GGA-PBE predicts that ordered Ba0.5Sr0.5HfO3 (P4/mmm, no. 123) ((001) plane strained biaxially by +0.8%) has a lattice constant a of 4.218 Å, a lattice constant c of 8.339 Å, a density of 7.587 g/cm³, a mean distance to the nearest neighbour of 2.264 Å, a shortest distance from O to its first shell of neighbours of 2.059 Å and a longest distance from O to its first shell of neighbours of 2.110 Å.

DFT-LDA predicts that MnFe3Ge8 (C222) has a lattice constant a of 4.850 Å, a lattice constant b of 8.137 Å, a lattice constant c of 8.147 Å, a density of 8.299 g/cm³, a mean distance to the nearest neighbour of 2.465 Å and a shortest distance from Ge to its first shell of neighbours of 2.482 Å.

GGA-PBE gives ordered Ta0.25Nb0.75N (Pmm2, no. 25) (uniaxial strain ε = +1.5% along [010]) a lattice constant a of 2.904 Å, a lattice constant b of 2.956 Å, a lattice constant c of 10.29 Å, a density of 9.689 g/cm³, a mean distance to the nearest neighbour of 2.235 Å and a shortest distance from Ta to its first shell of neighbours of 2.230 Å.

PBE+D3(BJ) gives AlB3N2P2 (P3m1, no. 156) a lattice constant a of 2.571 Å, a lattice constant c of 15.87 Å, a density of 2.729 g/cm³ and a mean distance to the nearest neighbour of 1.837 Å.

GGA-PBEsol gives Ni3CoSi8 (Cmmm, no. 65) ((001) plane strained biaxially by -0.5%) a lattice constant a of 7.532 Å, a lattice constant b of 10.64 Å, a lattice constant c of 3.805 Å, a density of 5.005 g/cm³, a mean distance to the nearest neighbour of 2.295 Å and a shortest distance from Ni to its first shell of neighbours of 2.303 Å.

GGA-PBE predicts that Ba2ZrTiO6 (P4/mmm) (at 8 GPa) has a lattice constant a of 5.735 Å, a lattice constant c of 4.089 Å, a density of 6.294 g/cm³, a mean distance to the nearest neighbour of 2.169 Å, a shortest distance from Ti to its first shell of neighbours of 1.964 Å and a longest distance from Ti to its first shell of neighbours of 2.045 Å.

GGA-PBEsol predicts that ordered Hf0.25Zr0.25Ti0.5O2 (Pm, no. 6) has a lattice constant a of 5.260 Å, a lattice constant b of 3.362 Å, a lattice constant c of 7.427 Å, a density of 6.432 g/cm³, a mean distance to the nearest neighbour of 1.977 Å and a β of the conventional cell of 104.1 °.

GGA-PBE predicts that Al2FeF9 (P-3m1, no. 164) ((0001) plane strained biaxially by +1%) has a lattice constant a of 5.342 Å, a lattice constant c of 6.438 Å, a density of 2.930 g/cm³, a mean distance to the nearest neighbour of 1.847 Å, a shortest distance from Fe to its first shell of neighbours of 1.958 Å and a longest distance from Fe to its first shell of neighbours of 1.958 Å.